{"compound": "intermetallic LiZrNiIn", "space_group": "P-43m", "method": "MACE-MPA-0 (machine-learned potential)", "incompressibility [GPa]": 81}
{"compound": "YPt5As (yttrium platinum arsenide)", "space_group": "P4/mmm", "method": "DFT (r2SCAN)", "incompressibility [GPa]": 192}
{"compound": "ZrTi4Te10 (zirconium titanium telluride)", "space_group": "P-3m1", "method": "rVV10", "incompressibility [GPa]": 34}
{"compound": "intermetallic Y2ZrIr3", "space_group": "P4/mmm", "method": "DFT (PBEsol)", "incompressibility [GPa]": 154}
{"compound": "CaB2Se4", "space_group": "Cccm", "system": "lattice fixed to that of CaB2S4", "method": "MACE-MPA-0 (machine-learned potential)", "incompressibility [GPa]": 84}
{"compound": "InSbS", "space_group": "C2/m", "method": "rev-vdW-DF2", "incompressibility [GPa]": 18}
{"compound": "intermetallic RuCo3Ag", "space_group": "R3m", "method": "PET-OMat-S (machine-learned potential)", "incompressibility [GPa]": 174}
{"compound": "PdPtSi2 (palladium platinum silicide)", "space_group": "Pmc2_1", "method": "DFT (r2SCAN)", "incompressibility [GPa]": 176}
{"compound": "AlB4P4Sb", "space_group": "Imm2", "method": "MACE-MPA-0 (machine-learned potential)", "incompressibility [GPa]": 118}
{"compound": "LuFeSi (lutetium iron silicide)", "space_group": "P4/nmm", "method": "MACE-MPA-0 (machine-learned potential)", "incompressibility [GPa]": 135}
{"compound": "SrNa2S2 (strontium sodium sulfide)", "space_group": "P-3m1", "method": "PET-OMAD-S (machine-learned potential)", "incompressibility [GPa]": 38}
{"compound": "Ni3SbI3", "space_group": "Pm", "method": "PET-OMat-S (machine-learned potential)", "incompressibility [GPa]": 37}